Ru2B3 (P63/mmc), (10-10) surface, 10.0 Å film
functional: r2SCAN+D3(BJ)-ATM
density of states within about 0.2 eV of the Fermi energy: 0.316 states/eV per atom

Pt2Mo-type VNi2 (Immm), (110) surface, 10.3 Å film
functional: DFT-LDA
density of states within about 0.2 eV of the Fermi energy: 0.886 states/eV per atom

Ru3Pt (Imm2)
functional: r2SCAN+SOC
density of states within about 0.2 eV of the Fermi energy: 1.042 states/eV per atom
average vF: 3.864 10⁵ m/s

FeCoNi (110) surface (I4mm, tetragonal), 8.7 Å film
functional: DFT (PBEsol)
density of states within about 0.2 eV of the Fermi energy: 1.143 states/eV per atom
spin polarisation near the Fermi level: -65.33 %
maximum local spin moment: 2.890 Bohr magnetons